First-principles data

Crystal, Space group, System, Method, Calculated band gap Eg [eV]
Ti2Cr6CN3, C2, -, DFT (PBEsol), 0.00
ordered W₀.₅Mo₀.₅Te₂, -, atomically thin sheet, HSE06@PBE, 1.62